Calculated properties

TPSS gives trigonal Rb3Cl2Br [No. 164] (at the lattice parameters of K3Cl2Br) a CBM effective mass of 0.39 m_0.